DFT results

## KGaSSe (P3m1, #156)
PBE+D3(BJ) results
D$_{calc}$: 3.183 g/cc
⟨d$_{NN}$⟩: 2.720 Å
cell parameter a: 3.723 Å
c-axis lattice parameter: 19.11 Å
mean distance between the potassium site and the 4 closest atoms: 3.197 Å